DFT results

At the PET-OMat-S (machine-learned potential) level, Cd5Hg3Te8 (Pm) (Pm order with 46% unlike pairs) shows an energy relative to the Pm ordering with 33% unlike pairs of 0.567 meV atom⁻¹.